Calculated properties

Task: estimate the RS-DDH result for strontium hexafluoroplumbate in R-3m.
Answer: calculated electronic band gap 7.47 eV